DFT results

α-quartz GeO2 in P3121, F on O's site next to a vacancy of Ge, charge 0, spin 1/2, about C1 symmetry, nucleus: Ge with 4 O at 1.73 to 1.74 Å, 4.39 Å from the atom with the most spin | r²SCAN on HSE06 geometries (remark: the isotropic part lacks core polarization) | isotropic ⁷³Ge hyperfine coupling a: 1.18 MHz | axial ⁷³Ge hyperfine coupling b (A∥ = a + 2b): -0.01 MHz
alpha-Ge, Al_Ge-S_Ge, at the measured lattice, charge 0, spin 1/2, about C3v symmetry, nucleus: Ge with 4 Ge at 2.45 to 2.46 Å, 2.45 Å from the atom with the most spin, mean of 6 alike | DD-PBE0 on HSE06 geometries (remark: the cell is far too small for this state; sensitive to the k-mesh; the isotropic part lacks core polarization) | isotropic ⁷³Ge hyperfine coupling a: -6.72 MHz | axial ⁷³Ge hyperfine coupling b (A∥ = a + 2b): -0.36 MHz
zinc-blende Si0.5Ge0.5, point defect Au_Si, an ordered alloy, charge +1, spin 1, about C1 symmetry, nucleus: Ge with 3 Si at 2.39 to 2.40 Å and 1 Au at 2.50 Å, 2.5 Å from the atom with the most spin | PBEsol on HSE06 geometries (remark: the ground state is unsure; the isotropic part lacks core polarization) | isotropic ⁷³Ge hyperfine coupling a: -14.1 MHz | axial ⁷³Ge hyperfine coupling b (A∥ = a + 2b): -4.98 MHz